Simulation summary

We ran DFT (PBEsol) on monoclinic nickel pyrovanadate in C2/m, No. 12 (remark: doubtful: two programs disagree under PBEsol) and found that its calculated largest eigenvalue gap in the neighborhood of the Fermi level is 0.417 eV and its calculated E_gap (HOMO-LUMO) is 0.417 eV.